Calculated properties

[transition-state theory on HSE06-D3(BJ)//r2SCAN+rVV10] amorphous MoO3 slab with a surface OH density of 4.1 per nm², modeling the native oxide on molybdenum, tetrakis(dimethylamido)hafnium adsorbed on a full inhibitor layer of ethanol (bound by EtOH + OH* → C2H5O* + H2O; 3.4 per nm²), less one molecule per cell,, cell footprint 1.46 nm² (remark: not checked against measurements; a structure isn't fully relaxed; one patch of a glass that a learned potential made; with estimated vibrations): Arrhenius activation energy for molecular desorption (250 °C) = 2.13 eV, log10 of the molecular desorption rate constant in s⁻¹ at 150 °C = -5.0, log10 of the molecular desorption rate constant in s⁻¹ at 250 °C = -0.1, log10 of the molecular desorption rate constant in s⁻¹ at 350 °C = 3.1
[HSE06 on r2SCAN geometries] a-InGaZnO4 obtained at a quenching rate of 3 K ps⁻¹, O atom (bonded to 1 In, 2 Ga and 1 Zn; 2.86 Å from the defect) at an O vacancy holding one H (charge +1; as H on metal; the missing O was bonded to 3 In; nearest metals In at 2.1 Å, In at 2.1 Å, In at 2.2 Å, Zn at 2.9 Å and Ga at 3.4 Å) (remark: such values missed their lab check; a learned potential made the glass; the sign means little, as η is near 1): ¹⁷O quadrupolar coupling constant C_Q = 3.21 MHz
[rev-vdW-DF2] the reaction SiF3N(CH3)2* → N(CH3)2* + SiF3* on Si-terminated MnP-type RhSi(011) (axes b < a < c) (remark: this method missed its lab check): E_a from the adsorbed reactant = 0.21 eV, E_TS − E(gas-phase reactant) = -0.67 eV
[scalar-relativistic r2SCAN] an isolated pair of neutral Ne and Sc atoms, lowest electronic state found: energy of the next electron configuration found above the lowest at 0.9 Å separation = 0.32 eV, energy of the next electron configuration found above the lowest at 1 Å separation = 0.72 eV, energy of the next electron configuration found above the lowest at 1.1 Å separation = 0.95 eV, energy of the next electron configuration found above the lowest at 1.3 Å separation = 0.93 eV, energy of the next electron configuration found above the lowest at 1.4 Å separation = 0.75 eV, energy of the next electron configuration found above the lowest at 1.5 Å separation = 0.58 eV
[DFT (r2SCAN)] HfO2 in Pca21, Ti on Hf's site next to a vacancy of O, in its lowest form at each charge (remark: its two charges lie on unlike sites or axes; not checked against measurements): charge-state transition level (2+/+) referenced to the VBM = 2.78 eV, rate of change with pressure of E_T − E_V for the (+2/+1) level = 6 meV/GPa, ∂(E_CBM − ε(+2/+1))/∂P = 5 meV/GPa
[hybrid DFT (HSE06)] α-Al2O3, point defect Ru(i), total magnetic moment 1 μB for q = +1 and 2 μB for q = 0 (remark: the spin is unsure; from an extrapolated curve; such barriers missed their lab check, and real ones can be far lower): classical barrier to electron trapping by the defect in charge state +1, from configuration-coordinate curves = 0.01 eV
[r2SCAN ΔSCF] amorphous ternary oxide containing indium and gallium in a mole ratio of 1 to 2, O atom (neighbours Ga at 1.88 Å (which has 5 O), Ga at 2.02 Å (6 O), In at 2.17 Å (6 O), In at 2.33 Å (6 O); 2.68 Å from the defect) at an O vacancy (charge +2; the missing O was bonded to 1 In and 2 Ga; nearest metals Ga at 2.1 Å, In at 2.1 Å, Ga at 2.2 Å, Ga at 2.6 Å and Ga at 3.4 Å) (remark: not checked against measurements; a learned potential made the glass; includes a lasting rearrangement of the glass; without the cell's charged background, about 0.2 eV higher per unit of positive charge): O 1s chemical shift in binding energy, referenced to the average of all O sites in the defect-free film = 0.26 eV
[LAK ΔSCF on r2SCAN geometries] amorphous In-Ga-Zn oxide (In:Ga:Zn = 1:2:1), In atom (neighbours O at 2.09, 2.13, 2.14, 2.16, 2.20 and 2.24 Å; nearest metal In at 3.09 Å), defect-free, quenched sample 1 (remark: not checked against measurements; a learned potential made the glass): In 3d chemical shift in binding energy, referenced to the average of all In sites in the defect-free film = -0.56 eV
[optB88-vdW//r2SCAN+rVV10] clean tungsten (110) surface, reaction MoCl5 → MoCl4* + Cl* at a full inhibitor layer of tris(dimethylamino)(methyl)silane (bound by SiMe(NMe2)3 → SiC5H15N2* + C2H6N*; 1.3 per nm²), less one molecule per cell,, cell footprint 1.48 nm² (remark: not checked against measurements; other bonds change too): adsorbed-product state energy with respect to the isolated reactants = -6.42 eV
[HISS] β-Si3N4 in P63/m, Y on Si's site, net spin 1 μB at charge 0 and 0 μB at charge -1 (remark: such values missed their lab check): E_rel (q = 0, from the q = -1 geometry) = 0.86 eV, Huang-Rhys parameter for charge state 0, from the relaxed geometry of charge state -1 = 12, effective phonon energy ħΩ in charge state 0, along the 0/-1 configuration coordinate = 64 meV, E_rel (q = -1, from the q = 0 geometry) = 0.98 eV, Huang-Rhys parameter for charge state -1, from the relaxed geometry of charge state 0 = 12, effective phonon energy ħΩ in charge state -1, along the 0/-1 configuration coordinate = 72 meV
[r2SCAN + Boltzmann transport with a constant mean free path] SrNi2Ge2 in I4/mmm, r2SCAN structure (remark: this method missed its lab check; the bands' parts of the mean Hall coefficient nearly cancel, so unequal scattering could change even its sign): apparent carrier conc. n_Hall at 295 K (from magnitude of avg. R_H) = 26.4 ×10²² cm⁻³, 295 K Hall mobility per nm of MFP = 0.225 cm²/(V s)
[r2SCAN with HSE06 band edges] ordered Hf0.5Zr0.5O2 in P-1, point defect N(i), chemically ordered alloy (remark: a lower state may be missing; a further charge may be stable): highest thermodynamically stable charge state = 3 e